Computed values

At the DFT-r2SCAN level, melt-quenched amorphous Si0.79Mg0.21O1.3N0.33 (remark: a learned potential made the glass) shows an energy of formation of -2.469 eV per atom.
At the r²SCAN+D3 level, amorphous Ge24Sb24Te52 (remark: a learned potential made the glass) shows an energy of formation of 0.029 eV per atom.
According to DFT-r2SCAN, amorphous Si72Sr28 oxide (remark: a learned potential made the glass) has an energy of formation of -3.035 eV per atom.
According to DFT-r2SCAN, melt-quenched amorphous Al2O3-MgO-SiO2 (27.7 mol% SiO2 and 25.8 mol% Al2O3, balance MgO) (remark: a learned potential made the glass) has an energy of formation of -2.998 eV per atom.
At the DFT-r2SCAN level, amorphous Si51La41Al8 oxynitride with 9% N (remark: a learned potential made the glass) shows an energy of formation of -3.106 eV per atom.
According to r²SCAN+D3, melt-quenched amorphous Se78Ge22 (remark: a learned potential made the glass) has an energy of formation of -0.104 eV per atom.
According to r²SCAN+D3, melt-quenched amorphous As57Te38.7Se4.3 (remark: a learned potential made the glass) has an energy of formation of 0.113 eV per atom.
According to r²SCAN+D3, amorphous Ge37Ga13S37.5Te12.5 (remark: a learned potential made the glass) has an energy of formation of -0.240 eV per atom.